First-principles data

H-passivated GaN(0001), neutral Al atom on Ga's site, H on three top atoms in four, 1.05 nm² cell
functional: r²SCAN+rVV10
Bader charge of the Al atom (in the top atomic layer (a covered site)): 2.44 e
Bader charge of the Al atom (in the top atomic layer (a threefold site)): 2.45 e
Bader charge of the Al atom (in the third atomic layer): 2.50 e
Bader charge of the Al atom (in the fifth atomic layer): 2.50 e

a-InGaZnO (In:Ga:Zn = 3:2:1), O atom (bonded to 2 In, 1 Ga and 1 Zn; 2.73 Å from the defect) at interstitial H (charge -1; as H on metal; nearest metals In at 1.7 Å, Zn at 2.8 Å, In at 3.1 Å, Ga at 3.2 Å and Ga at 3.2 Å)
functional: DFT-r2SCAN
remark: such values missed their lab check; a learned potential made the glass; usually not the lowest form at this charge
¹⁷O quadrupolar coupling constant C_Q: -3.33 MHz
electric-field-gradient (EFG) asymmetry η: 0.43

reaction SiBrI<sub>2</sub>(g) → SiI<sub>2</sub>(g) + Br(g)
functional: ωB97M-V//ωB97X-D3(BJ)
remark: not checked against measurements
bond cleavage energy at 0 K: 2.12 eV

cluster of 3 ruthenium atoms on a (100)-oriented Si<sub>0.5</sub>Ge<sub>0.5</sub> substrate whose (2×1) surface is passivated with one H per dimer atom, lowest form found, including any reaction with the surface
functional: r²SCAN+rVV10
remark: this method missed its lab check; an atom lies within the surface; may include a change of the surface itself; it reacts with the surface, and a lower structure may well be missing
energy gain per atom on clustering of isolated adatoms (positive if clustering is favorable): 0.97 eV